Ba$_{2}$Pd$_{3}$PtTl$_{2}$In$_{2}$(011) [#6]; DFT (r2SCAN); surface energy γ: 0.77 J/m²
Li$_{2}$C$_{2}$ [#71]; DFT (r2SCAN); electron DOS mass: 0.71 mₑ; DOS effective mass m$_{d}$* for holes: 5.02 mₑ; minimum CB to CB+1 separation ΔE$_{min}$ around the CBM: 2.15 eV; lightest principal electron mass: 0.48 mₑ; heaviest principal electron mass: 1.17 mₑ; splitting between the spin-up and spin-down conduction band minima: 0.00 eV
Li$_{3}$Zn$_{4}$VS$_{8}$ [#81]; DFT (r2SCAN); bulk modulus B: 49 GPa
TaRh$_{6}$In$_{5}$ [#65]; DFT (r2SCAN); bulk modulus B: 178 GPa
Ge [#166]; r2SCAN+rVV10; shear modulus G: 47 GPa; elastic modulus (E): 116 GPa [observed: Ge (Fd-3m): Young's modulus = 130.3 GPa (298 K, quasi-isotropic); Ge (diamond, Fd-3m): shear modulus = 56.6 GPa (isotropic polycrystal average)]
CsTlZnB2O5 [P-1]; DFT (r2SCAN); net magnetic moment μ: 0.00 μB/atom
H$_{2}$TeO$_{4}$ [#14]; hybrid DFT (HSE06); calculated electronic band gap: 3.70 eV
Mg$_{3}$Cd$_{2}$Be$_{5}$Te$_{10}$ [#1]; r2SCAN+rVV10; shear modulus G: 23 GPa; elastic modulus (E): 59 GPa
Pd$_{4}$HgSb$_{12}$(100) [#204]; r2SCAN+rVV10; surface energy γ: 0.71 J/m²
PbIn$_{15}$O$_{24}$ [#3]; hybrid DFT (HSE06); net magnetic moment μ: 0.00 μB/atom
ScHf$_{4}$Ir$_{2}$Cu$_{3}$Sn$_{5}$ [#5], neutral point defect $\mathrm{Va_{Cu}}$; DFT (r2SCAN); change in net spin moment caused by a single vacancy: 0.00 Bohr magnetons
Mg4Sn11Te16 [P4/mmm]; r2SCAN+rVV10; bulk modulus B: 46 GPa